Computed values

According to LC-ωPBE, an unsaturated bond on a C atom bonded to three Si atoms, close to the interface of SiO2 on the polar faces of 4H-SiC, model 3 (0.7 Å into the 4H-SiC from interface 2, the C face, (000-1), of 4H-SiC against SiO2, total charge 0, reaction: C• + H2 → C-H + H) (remark: one path at one site in one model; the same calculation in HSE06 missed its lab check) has an energy of the initial state with respect to the neutral dangling bond plus free H2 of 0.13 eV, an apparent reaction barrier measured from the isolated neutral dangling bond and gaseous H2 of 0.51 eV, a FS energy referenced to the separated reactants, neutral dangling bond and gas-phase H2 of 0.11 eV and an asymptotic reaction energy (separated reactants to separated products) of -0.04 eV.
According to r²SCAN ΔSCF on r²SCAN+rVV10 geometries, a C atom (in C7H9; bonded to 2 H and 2 C) of the adsorbed product of the step Ru(EtCp)2 → Ru(EtCp)* + EtCp* on Ru(0001)-p(2×2)-O (θ = 1/4, hcp sites) (adsorbate coverage of 0.99 per nm²) (remark: not checked against measurements; the product may have lower forms) has a core-level C 1s binding-energy shift (relative to C bonded to 2 H and 2 C in gaseous Ru(EtCp)2, after adding the adsorbate-free surface's work function) of -0.35 eV, an initial-state part of the C 1s shift (relative to C bonded to 2 H and 2 C in gaseous Ru(EtCp)2, after adding the adsorbate-free surface's work function) of 1.78 eV and a final-state (screening) part of the C 1s shift (relative to C bonded to 2 H and 2 C in gaseous Ru(EtCp)2, after adding the adsorbate-free surface's work function) of -2.13 eV.
At the HSE06 ΔSCF on r²SCAN+rVV10 geometries level, an O atom (in C6H15O3Si; bonded to C and Si; one of 2 alike) of reacted Si(OEt)4 (split into C6H15O3Si (on O and Zn) and C2H5O (on Zn)) on bare amorphous InGaZnO4 (coverage 0.86 per nm²) (remark: its lab check passed, but had no case like this; one small patch, and a learned potential made the glass; other products may be lower) shows an O 1s BE (vs. E_vac of the adsorbate-free surface, one-point calibration to experiment) of 538.35 eV and a binding energy offset of the oxygen 1s photoemission peak from the substrate's own peak of 2.31 eV.
According to PBEsol on r²SCAN+rVV10 geometries, V_O point defect at the 180° DW on (010) in o-HfO2 (Pca2_1) (with the tetragonal pattern kept and the polar layers in register, at -1% biaxial strain across the polar axis, charge +2, defect at (0.25, 0.75, 0.25) of the non-polar parent's cell, 3-fold O site, one defect per 53 Å² of wall) (remark: not checked against measurements; the wall slides freely from some places; the wall is held partway through a step, so it depends on the defects' spacing; uncorrected for its images' field, which can attract the wall) has an E_b to the domain wall (positive if attractive) of 0.591 eV.
According to r²SCAN+rVV10, sphalerite-structure GaN:Lu (8.33 at.% of cations) (zero stress, one Ga44Lu4N48 special quasirandom structure (SQS)) has an effective coordination number of Ga of 4.0, an average bond length l_av of Ga of 1.951 Å, an effective coordination number of Lu of 4.0, an average bond length l_av of Lu of 2.141 Å, an effective coordination number of N of 3.9 and an average bond length l_av of N of 1.960 Å.
According to harmonic transition-state theory on rev-vdW-DF2, the surface reaction NbF5(ads) + SiI3(ads) → NbF4(ads) + SiFI3(ads) on Si-terminated NbSi2(10-12) (remark: this method missed its lab check on barriers; further bonds break past the saddle) has a log10 of the forward rate constant in s⁻¹ at 200 °C, per site at unit coverages of 7.2, a log10 of the forward rate constant in s⁻¹ at 300 °C, per site at unit coverages of 8.0, a log10 of the forward rate constant in s⁻¹ at 400 °C, per site at unit coverages of 8.5 and a log10 of the backward rate constant in site⁻¹ s⁻¹ at 300 °C and unit coverages of 9.4.
At the B3LYP-D4/C-PCM level, the first transition state in the aqueous cleavage of the Ge-Ge bond of Ge(GeH3)(OH)2-GeH3 (a cluster model of germanium) by HF with HCl (3 further explicit waters, etchant at 1 mol/L, its parts already together, associative path; at this point: Ge-F forms and 3 H transfers) shows a d(Ge–Ge) for the bond to the leaving group of 2.444 Å, an absolute value of the imaginary frequency of 160 1/cm, a length of the partially formed Ge-F bond of 2.343 Å and an angle between the forming bond and the leaving-group bond of 82 deg.
At the r²SCAN molecular dynamics level, one impact of a neutral 15 eV He atom on adsorbate-free W(100) (normal impact, aim point at in-plane distances of 1.65 and 1.80 Å from two outermost-layer W atoms, sample at 0 K, depths referenced to the topmost host atom, negative outward) (remark: one trajectory, not a mean) shows a depth z of the projectile 0.5 fs into the simulation of -3.07 Å, a depth z of the projectile 2.9 fs into the simulation of -2.42 Å, a depth z of the projectile 5.4 fs into the simulation of -1.77 Å, a depth z of the projectile 7.9 fs into the simulation of -1.12 Å, a depth z of the projectile 10.5 fs into the simulation of -0.48 Å and a depth z of the projectile 13.5 fs into the simulation of 0.16 Å.
At the scalar-relativistic MP2 level, an isolated pair of neutral Al and Tl atoms (lowest electronic state found, relative to the separate atoms) (remark: not checked against measurements) shows an interaction energy at a separation of 0.6 Å of 872.8 eV, an interaction energy at a separation of 0.7 Å of 525.5 eV, an interaction energy at a separation of 0.8 Å of 332.7 eV and an interaction energy at a separation of 0.9 Å of 212.2 eV.
At the r2SCAN meta-GGA level, orthorhombic titanium disilicide (Cmcm, No. 63) shows a bulk modulus B (uniform strain, no internal relaxation) of 145 GPa.
According to r²SCAN+rVV10 with HSE06 band edges + a hydrogenic model with r²SCAN's band mass, a Na dopant on a Sn site (Na_Sn) in romarchite (tin(II) oxide) (remark: an unsure finite-size correction; this method missed its lab check) has an acceptor ionization energy (0/-) of 0.11 eV and an acceptor level (0/-) below E_c of 0.16 eV.
At the ωB97M(2)//PBE0-D3(BJ) level, the gas-phase reaction ScCp2(NHtBu) → ScCp2 + NHtBu (remark: not checked against measurements) shows a BDE_298 of 365.0 kJ mol⁻¹.
According to r2SCAN meta-GGA, an In atom (with a share of the trapped electrons; neighbours O at 2.03, 2.15, 2.16 and 2.29 Å; nearest metal In at 3.01 Å; 1.93 Å from the defect) at an O vacancy (charge 0; the missing O was bonded to 4 In; nearest metals In at 1.9 Å, In at 2.1 Å, In at 2.3 Å, In at 2.3 Å and In at 3.4 Å) in amorphous In-Ga-Zn oxide (In:Ga:Zn = 10:1:1) (remark: such values missed their lab check, which had only other elements; a learned potential made the glass) has a C_Q (e²qQ/h) of ¹¹⁵In of -162 MHz and an electric-field-gradient (EFG) asymmetry η of 0.60.
According to RPBE on rescaled rev-vdW-DF2 geometries, outward transport of oxygen atoms at the Al3Ti (110) facet terminated by aluminum (O areal density 1.4 nm⁻², from the energetically preferred site 2.15–5 Å below the surface to that in the top 2.15 Å) (remark: not checked against measurements) has an overall energy barrier without zero-point correction of 0.15 eV.
According to transition-state theory on optB88-vdW//r²SCAN+rVV10, (cyclopentadienyl)tris(dimethylamido)hafnium adsorbed on a full inhibitor layer of bis(dimethylamino)dimethylsilane (bound by SiMe2(NMe2)2 + H* → SiC4H12N* + C2H7N; 2.1 per nm²), less one molecule per cell, on amorphous SiO2 with 4.1 OH/nm² (lateral cell area: 1.45 nm²) (remark: not checked against measurements; one patch of a glass that a learned potential made; the reference layer relaxed to a lower form; the slab has a lower form; with estimated vibrations) has an Arrhenius activation energy of molecular desorption at 250 °C of 1.06 eV, a log10 of the rate constant for non-dissociative desorption in s⁻¹ at 150 °C of 6.5, a log10 of the rate constant for non-dissociative desorption in s⁻¹ at 250 °C of 8.9 and a log10 of the rate constant for non-dissociative desorption in s⁻¹ at 350 °C of 10.5.
According to detailed balance with unit sticking on optB88-vdW//rev-vdW-DF2, Al(N(CH3)2)2(Me-amd) adsorbed on Al/Ni-terminated NiAl(110) (Me-amd: N,N'-dimethylacetamidinate) (remark: the same calculation in rev-vdW-DF2 missed its lab check on binding energies) has a log10 k_des (s⁻¹) at 200 °C of -1.3, a log10 k_des (s⁻¹) at 300 °C of 3.1 and a log10 k_des (s⁻¹) at 400 °C of 6.1.
At the r2SCAN meta-GGA level, Cl in place of Ni at the Σ3 (111)[1-10] symmetric tilt boundary of CaF2-structure NiSi2 (one impurity atom per 0.88 nm²) (remark: not checked against measurements; the solute relaxes over 1 Å off that site) shows an impurity segregation energy at the most favourable site with respect to a substitutional lattice site in bulk NiSi2 (negative = exothermic) of -2.88 eV.
At the r²SCAN+rVV10 level, Mg-doped monoclinic ZrO2 (P21/c) with Mg on 6.25% of cation sites and charge-compensating vacancies on 3.12% of O sites (film constrained in plane to the (111) net of the polar phase, biaxially strained by +2%, own lowest-energy orientation, alloy modeled by one Zr30Mg2O62 SQS) shows an effective coordination number of Mg of 5.7, an average bond length l_av of Mg of 2.111 Å, an effective coordination number of Zr of 6.6, an average bond length l_av of Zr of 2.135 Å, an effective coordination number of O of 3.4 and an average bond length l_av of O of 2.132 Å.
According to HSE06 ΔSCF on r²SCAN+rVV10 geometries, a C atom (in C7H6O; bonded to H and 2 C; one of 5 alike) of reacted benzaldehyde (inserted into a surface Si-N bond) on amorphous Si3N4 with 4.3 NH2 and 4.3 NH per nm² (coverage 0.86 per nm²) (remark: its lab check passed, but had no case like this; one small patch, and a learned potential made the glass; the surface is metastable, as it has a lower form; other products may be lower) has a C 1s BE (vs. E_vac of the adsorbate-free surface, one-point calibration to experiment) of 289.63 eV.
According to DD-r²SCAN, a Rh dopant on a Zr site (Rh_Zr) in m-zirconium(IV) oxide (spin magnetic moments of 0 and 1 μB in charge states -1 and -2, respectively) (remark: one charge is never the lowest (negative U); the host also self-traps holes; such values missed their lab check) has a PL band width W(0 K) for hole capture by the -2 state of 0.59 eV.
At the rev-vdW-DF2//r²SCAN+rVV10 level, the reaction O-H* + MoOCl4 → O-MoOCl3* + HCl at a full inhibitor layer of aniline (bound by aniline + OH* → C6H6N* + H2O; 4.5 per nm²) on amorphous Al2O3 with 7.2 OH/nm² (lateral cell area: 1.11 nm²) (remark: not checked against measurements; from a constrained structure, not a true saddle; one patch of a glass that a learned potential made; the slab has a lower form) shows an apparent activation energy relative to the separated reactants of 2.77 eV and a ΔE‡ shift of the TS level by the inhibitor (inhibited − uninhibited, best site on each) of 3.76 eV.
According to CCSD(T)//PBE0-D3(BJ), the gas-phase reaction SeH(hmds) → SeH + hmds (hmds: bis(trimethylsilyl)amido) (remark: not checked against measurements) has a BDE_298 of 256.2 kJ mol⁻¹.
At the HISS level, a Hg dopant on a Si site (Hg_Si) in zinc-blende SiGe (F-43m, No. 216) (ordered compound, not a random alloy, M_tot(q = 0) = 2 μB, M_tot(q = -1) = 1 μB) (remark: the spin is unsure; the carrier changes its orbital on the way; from an extrapolated curve; such barriers missed their lab check, and real ones can be far lower) shows a classical h⁺ capture barrier (CCD curve crossing, q_initial = -1) of 0.31 eV.
According to r2SCAN meta-GGA, interfacial Co at coincident Ru(0001)/TaN(0001) (WC type, N-terminated) (most stable solute position, Γ = 1/1.01 atoms/nm², 16:13 interface supercell, twisted by 13.9°, TaN lattice strained 2.2% and 2.2%) (remark: an idealized interface, with no sites tried inside the TaN) has a closest Co-N separation at the solute atom of 2.10 Å, a closest Co-Ru separation at the solute atom of 2.66 Å, a closest Co-Ta separation at the solute atom of 2.88 Å, an atoms-in-molecules (AIM) charge of the Co solute atom of 0.55 e, a Hirshfeld-projected local moment on the Co impurity atom of 2.00 μ_B and a volume of the Voronoi polyhedron around the Co solute of 12.7 Å3.
At the LAK on r²SCAN geometries level, an In atom (neighbours O at 2.08, 2.09, 2.10, 2.18 and 2.31 Å; nearest metal Ga at 3.04 Å; 2.56 Å from the defect) at an O vacancy (charge +1; the missing O was bonded to 1 In, 1 Ga and 1 Zn; nearest metals Zn at 1.7 Å, Ga at 1.9 Å, In at 2.6 Å, Ga at 3.0 Å and Ga at 3.0 Å) in non-crystalline In–Ga–Zn oxide with [In]:[Ga]:[Zn] = 1:3:2 (remark: a learned potential made the glass; this form is never the stable one in HSE06) shows a s-projected atomic spin population (PAW sphere) of 0.001 electrons, a n_p↑ − n_p↓ within the atomic PAW sphere of 0.000 electrons and a d-orbital spin population in the atom's PAW sphere of 0.000 electrons.
According to PBE0-D3(BJ)//ωB97X-D3(BJ), the gas-phase dissociative ionization e⁻ + Ga(MeCp) → Ga + MeCp⁺ + 2 e⁻ (remark: not checked against measurements; a ground state's spin is unsure) has a 0 K thermochemical limit for the reaction of 11.38 eV.
According to r2SCAN meta-GGA, an additional iridium atom in the amorphous Pd78Cu6Si16 matrix (optimized from starting points in the largest free-volume pockets, avg. over sites) (remark: not checked against measurements; a learned potential made the glass) has a solution energy relative to bulk Ir of 1.14 eV and an E_sol at the TS of the minimum-barrier hop (vs. bulk Ir) of 2.10 eV.
According to CCSD(T)//ωB97X-D3(BJ), the gas-phase dissociative ionization e⁻ + InMeCl2 → InMeCl + Cl⁺ + 2 e⁻ (remark: not checked against measurements) has a 0 K thermochemical limit for the reaction of 16.84 eV.
According to ωB97M-V//r²SCAN+rVV10 with a CCSD(T) cluster correction, the reaction Si-H* + SiMe3(NMe2) → Si-SiMe3* + HNMe2 (SiMe3(NMe2) = (dimethylamino)trimethylsilane) on H-terminated 4H-SiC(0001) (one H per surface Si atom) (lateral cell area: 0.98 nm²) (remark: r2SCAN+rVV10 missed its lab check on barriers; on the hexagonally stacked one of this polytype's two terraces) has an apparent activation energy relative to the separated reactants of 2.27 eV.
According to HSE06 hybrid DFT, N on O's site next to interstitial H in Si2N2O (Cmc21) (charge -1, spin 1/2, about Cs symmetry, nucleus: N with 3 Si at 1.71 to 1.76 Å, 1.76 Å from the atom with the most spin, mean of 2 alike) (remark: this charge is never the stable one) has a ¹⁴N isotropic hyperfine coupling constant of 30.9 MHz, an axial part b of the ¹⁴N hyperfine interaction (A∥ = a_iso + 2b) of 0.89 MHz, a ¹⁴N nuclear quadrupole coupling constant of -2.19 MHz, an EFG asymmetry (V_xx − V_yy)/V_zz of 0.16, a N↑ − N↓ in the atom's Voronoi cell of 0.042 electrons and a s-projected spin magnetization within the atom's PAW sphere of 0.009 electrons.
At the scalar-relativistic MP2 level, an isolated C⁰–S⁰ atom pair (lowest state found, impact parameter b = 0, vs. E_cm) (remark: not checked against measurements; the basis may hold a barely bound electron too tightly) shows an internuclear separation at closest approach for E = 3000 eV of 0.1728 Å.
According to transition-state theory on PBE0-D3(BJ), the gas-phase reaction Al(vinyl)Cl2 → AlHCl2 + C2H2 (remark: not checked against measurements; the saddle lies below the separated products) has a decadic logarithm of k∞ in s⁻¹ at a temperature of 200 °C of -10.3, a decadic logarithm of k∞ in s⁻¹ at a temperature of 300 °C of -6.1 and a decadic logarithm of k∞ in s⁻¹ at a temperature of 400 °C of -3.2.